Calculated properties

formula	system	theory	remark	result
α-cristobalite SiO2(101) at a single-silanol coverage of 4.9 groups/nm²	etch step (*O)3SiCl + H2O(g) → (*O)2SiCl(OH) + *OH (H2O breaking the Si-O back bond), 1.63 nm² surface cell	r²SCAN+rVV10	charges from the smooth valence density	total QTAIM charge of the gas-derived atoms at the transition state -0.06 e; Bader charge summed over all atoms from the incoming gas in the adsorbed-product configuration -0.09 e
bare TiN(100)	MoF6 adsorbed on a full inhibitor layer of aniline (bound by aniline → C6H6N* + ½ H2; 4.5 per nm²), 1.78 nm² cell	rev-vdW-DF2//r²SCAN+rVV10	not checked against measurements; it binds more strongly between the inhibitors; the adsorbed precursor is ionized, so this holds only at about one per cell	molecular adsorption energy (negative if bound) -0.90 eV